Simulation summary

## Pb3Ca2BaS6 (C2/m, No. 12)
PET-MAD-S 1.6+D3(BJ) (machine-learned potential) results
ΔEf: -1.6 eV/atom

## In2Sc4C (I4/mmm, No. 139)
SOGGA results
ΔEf: -0.5 eV/atom

## MoNa2OBr5 (I4mm, No. 107)
DFT (LDA) results
remark: not the ground state; doubtful: it includes the strain energy of another functional's geometry
ΔEf: -1.5 eV/atom

## AlBa2GeP (P21/m, No. 11)
DFT-PBEsol results
ΔEf: -0.7 eV/atom

## AuHf5 (P4/mmm, No. 123)
DFT (LDA) results
remark: doubtful: it includes the strain energy of another functional's geometry
ΔEf: -0.2 eV/atom

## Zn3AuCdRh (I4/mmm, No. 139)
DFT-HSE06 results
ΔEf: -0.3 eV/atom

## BaAs2Bi (C2/m)
DFT-PBEsol results
ΔEf: -0.5 eV/atom

## Ni4SrBa3Si4 (I4mm, No. 107)
MACE-MPA-0 (machine-learned potential) results
ΔEf: -0.5 eV/atom

## Sn2CuNiCo (P3m1, No. 156)
OFR2 results
ΔEf: -0.1 eV/atom

## Sr4S3Se (Pm-3m, No. 221)
SCAN+rVV10 results
ΔEf: -2.5 eV/atom

## Ga2AgAu2 (P-3m1, No. 164)
AM05 results
ΔEf: -0.1 eV/atom

## LaGaO3 (P63/mmc)
DFT-PBEsol results
ΔEf: -2.7 eV/atom

## NiCuSb2 (P-3m1, No. 164)
DFT-HSE06 results
remark: doubtful: it includes the strain energy of another functional's geometry
ΔEf: -0.2 eV/atom

## Al2GaIn3Sb6 (P-4m2, No. 115)
DFT-PBEsol results
ΔEf: -0.1 eV/atom

## Mo3WS8 (P-6m2, No. 187)
r2SCAN+D3(BJ) results
ΔEf: -1.0 eV/atom

## Zn4MgSeTe4 (Imm2, No. 44)
MACE-MPA-0 (machine-learned potential) results
ΔEf: -0.6 eV/atom